DFT results

AuNiS2 in C2/c / optPBE-vdW / electronic DOS in a window of about ±0.2 eV centered on the Fermi energy 0.506 states/eV per atom
FeCo3Au3 in Cm, +3% uniaxial strain along [100] / DFT-HSE06 (remark: doubtful: the cells may be in different spin or electronic states, so their differences needn't come from the stated change) / electronic DOS in a window of about ±0.2 eV centered on the Fermi energy 0.276 states/eV per atom / spin polarisation of the electronic states near the Fermi level -26.44 % / maximum atom-resolved spin moment 3.389 μ_B
LaRu2FeO6 in R3 / OFR2 (remark: doubtful) / magnetic moment per atom 0.30 Bohr magnetons per atom
ramsdellite titanium(IV) oxide in Pnma, +1% (100) biaxial strain / GW (G₀W₀@r2SCAN) / calculated Eg^dir 4.212 eV; vs experiment: unstrained TiO2 (anatase, I41/amd): smallest direct gap = 3.5 eV
Mo6Co7 μ phase / DFT-r2SCAN / magnetic moment per atom 0.88 Bohr magnetons per atom
K2CaZrSe4 in P2/m / DFT-HSE06 / calculated band gap Eg 1.60 eV
Nb7Sn in I4/mmm / DFT-PBEsol / incompressibility 174 GPa
Ga3Al2AsNP3 in C2221, +0.5% biaxial strain in the (001) plane / DFT-r2SCAN / first-shell As bond distance (max.) 2.466 angstrom / lattice strain Δd/d0 of the (001) planes -0.482 %